r2SCAN + one-dimensional multiphonon theory with HSE06 coupling predicts that the complex formed by the Ga vacancy and a Ca dopant on a Ga site (V_Ga–Ca_Ga) in wurtzite gallium nitride [P63mc] (spin state with total moment 2 μB for defect charge -2 and 1 μB for defect charge -3) (remark: one charge is never the lowest (negative U); the pair isn't bound at some charges; from an extrapolated curve; depends on where the coupling is taken; such values missed their lab check badly, and real capture can be far faster) has an electron trapping cross-section at room temperature, direct multiphonon mechanism, trap charge -2 before capture of 1.2e-22 cm². HSE06 + one-dimensional multiphonon theory gives Zn on Si's site next to interstitial O in diamond cubic Si [Fd-3m] (net spin 0 μB at charge 0 and 1 μB at charge -1, in a metastable form at charge 0) (remark: from an extrapolated curve; such values missed their lab check badly, and real capture can be far faster) an electron trapping cross-section at room temperature, direct multiphonon mechanism, trap charge 0 before capture of 2.1e-14 cm², an electron trapping cross-section at 150 K, direct multiphonon mechanism, trap charge 0 before capture of 3.5e-14 cm², an electron trapping cross-section at 450 K, direct multiphonon mechanism, trap charge 0 before capture of 1.5e-14 cm², a direct multiphonon electron capture coefficient at room temperature for the defect in charge state 0 of 4.4e-07 cm³/s and an E_σ for electron capture near 300 K, initial charge state q = 0 of -0.02 eV. HISS + one-dimensional multiphonon theory with HSE06 coupling gives an Os dopant on a Ge site (Os_Ge) in tetragonal germanium dioxide (spin state with total moment 3 μB for defect charge +1 and 2 μB for defect charge 0) (remark: the spin is unsure; other routes probably dominate; such values missed their lab check badly, and real capture can be far faster) an electron trapping cross-section at room temperature, direct multiphonon mechanism, trap charge +1 before capture of 4.3e-24 cm². HSE06 + one-dimensional multiphonon theory predicts that a Ti dopant on a Si site (Ti_Si) in sinoite (disilicon dinitride oxide) (total spin moment of 2 μB in the -2 charge state and 1 μB in the -3 charge state, with a metastable structure in the -2 charge state) (remark: one charge is never the lowest (negative U); the repulsion is overstated; such values missed their lab check badly, and real capture can be far faster) has an electron trapping cross-section at room temperature, direct multiphonon mechanism, trap charge -2 before capture of 6.2e-24 cm², an electron trapping cross-section at 450 K, direct multiphonon mechanism, trap charge -2 before capture of 1.3e-22 cm², a direct multiphonon electron capture coefficient at room temperature for the defect in charge state -2 of 1.1e-16 cm³/s and an E_σ for electron capture near 300 K, initial charge state q = -2 of 0.19 eV. DD-r2SCAN + one-dimensional multiphonon theory with HSE06 coupling gives P on O's site in wurtzite ZnO [P63mc] (net spin 1 μB at charge +6 and 0 μB at charge +5) (remark: it has rearranged away from the named sites; the same atoms are lower as another defect; an unsure charge correction; from an extrapolated curve; other routes probably dominate; such values missed their lab check badly, and real capture can be far faster) an electron trapping cross-section at room temperature, direct multiphonon mechanism, trap charge +6 before capture of 2.2e-24 cm². r2SCAN + one-dimensional multiphonon theory with HSE06 coupling gives Ca on Ga's site next to a vacancy of O in β-Ga2O3 [C2/m] (on the Ga site with 4 O neighbours at a mean 1.84 Å and the O site with 3 Ga neighbours at a mean 1.91 Å, net spin 1 μB at charge +2 and 0 μB at charge +1, in a metastable form at charge +1) (remark: one charge would lose its carrier to a band; other routes probably dominate; such values missed their lab check badly, and real capture can be far faster) an electron trapping cross-section at room temperature, direct multiphonon mechanism, trap charge +2 before capture of 6.8e-23 cm². HISS + one-dimensional multiphonon theory with HSE06 coupling gives N on O's site in alpha-Al2O3 [R-3c] (net spin 0 μB at charge +1 and 1 μB at charge 0) (remark: the spin is unsure; a lower electronic state was found; one vibration describes it poorly; such values missed their lab check badly, and real capture can be far faster) a direct MPE hole capture cross section at room temperature (initial charge 0) of 2.7e-15 cm². HSE06 + one-dimensional multiphonon theory predicts that the complex formed by O in an interstitial position and Si on the C site (O_i–Si_C) in 4H-silicon carbide [P63mc] (at the h site of C, total magnetic moment 0 μ_B for q = +2 and 1 μ_B for q = +1, metastable configuration for q = +1) (remark: one charge is never the lowest (negative U); depends on where the coupling is taken; such values missed their lab check badly, and real capture can be far faster) has a direct MPE hole capture cross section at room temperature (initial charge +1) of 7.8e-18 cm², a direct MPE hole capture cross section at 150 K (initial charge +1) of 9.1e-19 cm², a direct MPE hole capture cross section at 450 K (initial charge +1) of 2.5e-17 cm², a C_p (300 K, direct multiphonon capture, defect charge q = +1 before capture) of 7.2e-11 cm³/s and an activation energy of the hole capture cross section near 300 K for charge state +1 of 0.08 eV.